Computed values

With PBEsol ΔSCF on r2SCAN+rVV10 geometries, we obtain for a surface Ru atom (bonded to 9 Ru, and to Sn of the adsorbate; 1.2 Å below the adsorbate-free surface's top heavy atom) beside intact adsorbed Sn(NMe2)4 on Ru(0001) with a quarter monolayer of atomic oxygen adsorbed at hcp hollows in a (2×2) arrangement (coverage 0.99 per nm²) (remark: its lab check passed, but had no case like this; at best metastable, as a reacted form is lower; a bond of the surface opens) a binding energy of the Ru 3d5/2 photoemission line (zero at the Fermi level, calibrated using one measured line) of 279.72 eV and a Ru 3d5/2 binding energy shift relative to the substrate peak of -0.27 eV. With RPBE ΔSCF on r2SCAN+rVV10 geometries, we obtain for a surface Ru atom (bonded to 6 Al and 4 Ru, and to 2 C of the adsorbate; 0.2 Å above the adsorbate-free surface's top heavy atom) beside intact adsorbed W(CO)6 on bare RuAl(110) (coverage 1.00 per nm²) (remark: its lab check passed, but had no case like this; its calibration, in a metal, may not carry over; at best metastable, as a reacted form is lower) a binding energy of the Ru 3d5/2 photoemission line (zero at the Fermi level, calibrated using one measured line) of 279.27 eV.